SrHf14Si9 (C2/m), middle pair | r2SCAN meta-GGA | minimum distance between the two strontium atoms 4.476 Å